MgSiAs2(110) (I-42d) covered by La(0001) (P63/mmc); r²SCAN+rVV10; smallest cross-interface atomic separation 2.88 Å; dipole potential step across the interface -0.96 eV